DFT results

Crystal  Symmetry  System  Functional  Remark  Calculated energy band gap [eV]  measured
Cd4S2TeSe  I-4, tetragonal  -  revTPSS  -  0.89  -
CsBF4  Pnma, orthorhombic  -  vdW-DF3-opt1  -  7.50  -
TiCo2Al2  R3m  -  GGA-PBEsol  -  0.00  -
BaSrAs4F16  C2/m, monoclinic  -  vdW-DF-cx  -  4.89  -
BaCu2Si  Pmmn, orthorhombic  -  HSE  -  0.00  -
ZrNbAlC  P-3m1, trigonal  (11-20) surface plane, slab thickness = 8.0 Å  GGA-PBEsol  -  0.00  -
Cu9Al2In  Immm, orthorhombic  -  LDA  -  0.00  -
MoO2Cl2  Pmc21, orthorhombic  two-dimensional (2D) nanosheet, thickness of 2 layers  mTASK  -  3.02  -
ZnGeN2  R3m  (11-20) surface, 4.8 Å film  r²SCAN  -  0.78  bulk ZnGeN2 (orthorhombic, Pna21): band gap 3.3 eV (direct)
Y6AsS5  C2/m, monoclinic  -  HSE  -  0.00  -
FePd3  I4/mmm, tetragonal  -  HSE  -  0.00  FePd3 (Pm-3m): band gap 0 eV (a metal, no gap)
AgGaOS  P21/c, monoclinic  -  HSE  -  1.88  -
MgBeSi2P4  I-4  -  HSE03  -  1.79  -
Cs2TaBr2I4  C2/m, monoclinic  (110) surface plane, slab thickness = 19.3 Å  HSE  -  0.00  -
HfZrTiVTe8  Cm, monoclinic  -  PBEsol+DMFT  -  0.00  -
SrNiTeO6  P312  (11-20) surface, 10.0 Å film  HISS  doubtful: the cells may be in different spin or electronic states, so their differences needn't come from the stated change  2.87  -